Calculated properties

Ti2AlN in P63/mmc, hexagonal, Pt_Al defect / r2SCAN (remark: not checked against measurements) / dissolution energy of Pt with elemental bulk Pt and Al as reference states -0.73 eV
H⁺ release from aqueous [LaF2(H2O)6]⁺ with elimination of H2O to form dissolved [LaF2(OH)(H2O)4] / r2SCAN-D4/SMD//B3LYP-D4 with 12 explicit outer waters (remark: the same calculation in ωB97M-V/SMD missed its lab check; the method's mean absolute error on like measurements is 2.6 log units) / pKa (25 °C) 10.3
hydrogen-free silicon oxycarbide glass with 9 atomic percent carbon (simulated as Si42C10O64), reaction Si-C + HBr → Si-Br + H-C of one molecule with one Si-C bond, at one 1.97 Å bond picked for a low product, with the attacked Si bonded to 3 O and 1 C, and the leaving C to 4 Si at angles of 100°, 110° and 111° to the bond, at the transition state / r2SCAN+rVV10 (remark: the glass is a bond-switching model; other bonds change too; the highest of 2 saddles; a higher saddle may lie on the way) / ν_imag (rest of the glass frozen) 75 cm^-1 / leaving-group distance d(Si–C_lg) at the attacked Si 2.22 Å / distance of the molecule's bromine atom from the attacked silicon atom 2.62 Å / distance between the Br of the molecule and the transferred H 2.43 Å / distance d(C–H) between the leaving and transferred atoms 3.28 Å
hydroxylated anatase TiO2(001), with 4.7 terminal OH per nm², Xe atom (bonded to 2 F) of intact adsorbed XeF2, coverage 0.78 per nm² / r2SCAN ΔSCF on r2SCAN+rVV10 geometries (remark: not checked against measurements; the real surface's full reconstruction is left out; at best metastable, as a reacted form is lower) / Xe 3d5/2 initial-state shift vs. Xe bound to 2 F in XeF2(g) 0.53 eV
polar o-phase (Pca21) HfO2 (111) film with 6 layers of metal ions and vacuum on both sides, polar axis along c, 1×2 supercell (90 Å²) with 2 OH⁻ adsorbed on the positive surface and 2 H⁺ on the negative, 1 Si substituting for Hf in the positive surface's outermost cation layer / LDA on r2SCAN+rVV10 geometries (remark: not checked against measurements) / solution energy with α-cristobalite consumed and monoclinic HfO2 released 0.168 eV per Si
rocksalt CaO with 2 Ca replaced by Sr in a supercell of 16 formula units, one quasi-random cell, stress-free, space group Fmmm, pseudocubic axes a ≤ b ≤ c / LDA (remark: the same calculation in PBEsol on the r2SCAN+rVV10 structure missed its lab check) / ε_∞ along a 3.89 / high-frequency dielectric constant along b 3.89 / c-axis electronic dielectric constant 3.89
reaction Co(iPr-amd)2* → Co(iPr-amd)* + iPr-amd* on Si-terminated CoSi2(111), iPr-amd: N,N'-diisopropylacetamidinate / harmonic transition-state theory on RPBE//rev-vdW-DF2 (remark: may be bound too weakly, as this method favours another spin; the reactant is unbound in this method, so this means little) / log10(k_f/s⁻¹) at 200 °C 10.0 / log10(k_f/s⁻¹) at 300 °C 10.4 / log10(k_f/s⁻¹) at 400 °C 10.7
elemental rhodium (Rh) in Fm-3m, cubic, free-standing (111) slab, 3.08 nm thick,, 14-atomic-layer slab, ordered H adsorption on the top side at a coverage of 8 × 10¹⁴ atoms/cm² / r2SCAN (remark: magnetic here, unlike the bulk, perhaps spuriously; functionals differ widely on its moments) / maximum magnetic moment per atomic site 0.33 Bohr magnetons / minimum local magnetic moment (negative if antiparallel to the largest) -0.05 Bohr magnetons / net total of the atom-resolved magnetic moments (29-atom cell) 1.41 Bohr magnetons
diffusion of the interstitial H in bulk tetragonal MoSi2 / PBEsol (remark: the same calculation in r2SCAN missed its lab check) / migration energy barrier 0.42 eV
AlH2(iPr-amd) adsorbed on Al/Cu-terminated θ-CuAl2(101), iPr-amd: N,N'-diisopropylacetamidinate / rev-vdW-DF2 (remark: this method missed its lab check on binding energies) / harmonic Gibbs free energy of adsorption at 10 Pa and 200 °C 0.11 eV / harmonic Gibbs free energy of adsorption at 10 Pa and 300 °C 0.42 eV / harmonic Gibbs free energy of adsorption at 10 Pa and 400 °C 0.72 eV
rhombohedral perovskite lanthanum aluminium oxide, Si_Al–V_La center, minimum-energy configuration at every charge state / r2SCAN (remark: rough, as the host's stress is far from linear; not checked against measurements) / relaxation volume (charge state -2, electron reservoir at the VBM) -6.9 Å^3 / trace of the relaxation volume tensor for q = -2, E_F at the CBM -5.0 Å^3 / biaxial strain coefficient of the formation energy ((001) plane, tensile strain positive) in charge state -2, Fermi energy at the valence-band maximum 201 meV/% / strain derivative of the defect formation energy under uniaxial tension along [100], charge state -2, Fermi level at the VBM 45 meV/%
amorphous indium gallium zinc oxide with an atomic ratio of In:Ga:Zn = 1:3:2, O atom (neighbours Ga at 1.85 Å (which has 4 O), Ga at 2.13 Å (5 O), In at 2.22 Å (4 O), In at 2.61 Å (4 O); 2.95 Å from the defect) at an O vacancy with one H 2.4 Å away (charge 0; as H on metal; the missing O was bonded to 2 In, 1 Ga and 1 Zn; the metals nearest to the vacant site are In at 2.0 Å, In at 2.1 Å, Ga at 2.2 Å, Zn at 2.5 Å and Zn at 3.6 Å) / r2SCAN (remark: a learned potential made the glass; this form is never the stable one in HSE06) / s-orbital spin population in the atom's PAW sphere 0.015 electrons / l = 1 projected spin population in the atom's PAW augmentation sphere 0.064 electrons